## Ti2Ni5Pt in Cmcm
r2SCAN results
net spin moment: 0.0 μB/atom

## cubic Mn3Ni8Al5 in Pm-3m, no. 221
r2SCAN results
net spin moment: 0.9 μB/atom

## monoclinic Li7CuF9 in Cm, no. 8
r2SCAN results
remark: the magnetic order is undecided
net spin moment: 0.1 μB/atom

## monoclinic SrYMn2O6 in P21/m, no. 11
r2SCAN results
net spin moment: 0.7 μB/atom

## hexagonal Hf6SnBAs in P-6, no. 174
r2SCAN results
net spin moment: 0.0 μB/atom

## tetragonal BaScCo4P4 in P4/mmm, no. 123
r2SCAN results
remark: the magnetic order is undecided
net spin moment: 0.3 μB/atom

## rhombohedral RbNaSi2H6 in R-3, no. 148
r2SCAN results
net spin moment: 0.0 μB/atom

## monoclinic Li3Cu3V2O8 in Pm, no. 6
r2SCAN results
net spin moment: 0.0 μB/atom

## Li8Bi2O7 in Cm
PBEsol results
net spin moment: 0.0 μB/atom

## rhombohedral Li5TmOs2Al2 in R-3m, no. 166
PBE results
remark: 4f moments left out
net spin moment: 0.0 μB/atom

## tetragonal KNi2Se2 in I4/mmm, no. 139
r2SCAN+rVV10 results
net spin moment: 0.5 μB/atom

## monoclinic CaBr2 in P21/c, no. 14
r2SCAN+rVV10 results
net spin moment: 0.0 μB/atom

## monoclinic NaInF4 in P2/c, no. 13
HSE06 results
net spin moment: 0.0 μB/atom

## orthorhombic CoV2Cl6 in Pnn2, no. 34
r2SCAN+U+rVV10 results
net spin moment: 0.0 μB/atom

## TlLuHgSe3 in Cmcm
r2SCAN+rVV10 results
net spin moment: 0.0 μB/atom

## monoclinic LaSiP3 in P21, no. 4
r2SCAN results
net spin moment: 0.0 μB/atom

## tetragonal KLiMgTe2 in I-4m2, no. 119
HSEsol results
net spin moment: 0.0 μB/atom

## GdGaMoO6 in P21
r2SCAN results
net spin moment: 0.0 μB/atom

## tetragonal Cs2AgHgCl6 in P42/mnm, no. 136
r2SCAN+rVV10 results
net spin moment: 0.0 μB/atom

## Zn5Te4S in I-4m2
PBEsol results
net spin moment: 0.0 μB/atom

## trigonal LuAlF6 in P-31c, no. 163
r2SCAN results
net spin moment: 0.0 μB/atom

## Sr2Fe3As4 in Ibam
r2SCAN results
net spin moment: 0.3 μB/atom

## monoclinic ZrTe3 in P21/m, no. 11
rev-vdW-DF2 results
net spin moment: 0.0 μB/atom

## Li3La3Sb4 in I-43d
r2SCAN results
net spin moment: 0.0 μB/atom